First-principles data

r2SCAN meta-GGA gives Zn₂CuPt₂Ti₂Mg [No. 115] a mean Bader basin volume V_Bader of Mg of 5.5 Å3, a mean Bader basin volume V_Bader of Ti of 10.4 Å3, a mean Bader basin volume V_Bader of Pt of 25.3 Å3, a mean Bader basin volume V_Bader of Cu of 13.5 Å3 and a mean Bader basin volume V_Bader of Zn of 13.6 Å3. r2SCAN meta-GGA gives Al₂CuNi₉ [No. 123] a mean Bader basin volume V_Bader of Ni of 12.3 Å3, a mean Bader basin volume V_Bader of Cu of 10.5 Å3 and a mean Bader basin volume V_Bader of Al of 4.9 Å3. r²SCAN+U gives W₂CrYO₈ [No. 13] a mean Bader basin volume V_Bader of Y of 12.0 Å3, a mean Bader basin volume V_Bader of Cr of 8.4 Å3, a mean Bader basin volume V_Bader of W of 9.8 Å3 and a mean Bader basin volume V_Bader of O of 12.6 Å3. r²SCAN+rVV10 predicts that KAsS₃ [No. 4] has a mean Bader basin volume V_Bader of K of 22.0 Å3, a mean Bader basin volume V_Bader of As of 22.5 Å3 and a mean Bader basin volume V_Bader of S of 28.5 Å3. r2SCAN meta-GGA gives ZnMgNI [No. 62] a mean Bader basin volume V_Bader of Mg of 6.4 Å3, a mean Bader basin volume V_Bader of Zn of 14.8 Å3, a mean Bader basin volume V_Bader of N of 19.5 Å3 and a mean Bader basin volume V_Bader of I of 42.5 Å3. r²SCAN+rVV10 predicts that VTlCl₆ [No. 148] has a mean Bader basin volume V_Bader of Tl of 28.8 Å3, a mean Bader basin volume V_Bader of V of 7.7 Å3 and a mean Bader basin volume V_Bader of Cl of 25.9 Å3. r²SCAN+rVV10 predicts that C₁₄H₉CuN₆S [No. 40] has a mean Bader basin volume V_Bader of Cu of 13.0 Å3, a mean Bader basin volume V_Bader of C of 9.5 Å3, a mean Bader basin volume V_Bader of N of 16.1 Å3, a mean Bader basin volume V_Bader of H of 6.4 Å3 and a mean Bader basin volume V_Bader of S of 27.9 Å3. r²SCAN+rVV10 predicts that C6H8Cl2F3N3 [Cmcm] has a mean Bader basin volume V_Bader of C of 7.8 Å3, a mean Bader basin volume V_Bader of H of 2.7 Å3, a mean Bader basin volume V_Bader of N of 14.2 Å3, a mean Bader basin volume V_Bader of Cl of 34.1 Å3 and a mean Bader basin volume V_Bader of F of 15.4 Å3.